compound, symmetry, case, method, remark, result
CuAu-type In0.5Ga0.5As, -, "Te_As-V_As, In and Ga in alternate (001) planes (the real alloy is mostly random), charge +2, atom: As with 2 Ga at 2.41 to 2.49 Å and 2 In at 2.64 to 2.67 Å, 4.0 Å from the defect", PBEsol ΔSCF on r2SCAN geometries, such values missed their lab check; one k-point can split like atoms by about 0.3 eV, ΔE_B(As 3d) relative to the perfect crystal 0.50 eV
zinc-blende aluminium arsenide, "F-43m, cubic", "Be_Al-V_As, charge 0, atom: As with 1 Be at 2.22 Å and 3 Al at 2.45 to 2.46 Å, 2.2 Å from the defect", PBEsol ΔSCF on r2SCAN geometries, such values missed their lab check; one k-point can split like atoms by about 0.3 eV, ΔE_B(As 3d) relative to the perfect crystal -0.12 eV
Al2O3 on the As-terminated In0.5Ga0.5As(001) surface, -, "As atom (bonded to 1 As at 2.44 Å, 1 Al at 2.46 Å, 1 Ga at 2.60 Å and 1 In at 2.70 Å; 4.3 Å from the defect's centre; 1.2 Å into the In0.5Ga0.5As from the interface) at a regular As-As bond with added 2 H (charge +2; 1.1 Å into the In0.5Ga0.5As from the interface) in a stack", PBEsol ΔSCF on HSE06 geometries, atoms' shifts narrowly missed their lab check; one small model of the interface; the alloy is an ordered stand-in; atoms move off their sites, "defect-induced shift in the As 3d binding energy of the same atom 1.34 eV; As 3d ΔBE, initial-state part (with defect minus without, same atom) 1.29 eV; final-state contribution to the As 3d core-level shift relative to the same atom without the defect 0.05 eV"
zinc-blende gallium monoarsenide, -, "point defect Ir_i, charge -1, atom: As with 3 Ga at 2.43 Å, 2.2 Å from the defect", HSE06 ΔSCF on r2SCAN geometries, such values missed their lab check; one k-point can split like atoms by about 0.3 eV, ΔE_B(As 3d) relative to the perfect crystal -0.78 eV
alpha-gallium mononitride, -, "As_N-Ge_Ga, charge +1, atom: As with 1 Ge at 2.24 Å and 3 Ga at 2.27 to 2.28 Å, part of the defect", HSE06 ΔSCF on r2SCAN geometries, such values missed their lab check, ΔE_B(As 3d) relative to As_Ga (q = +2) -4.28 eV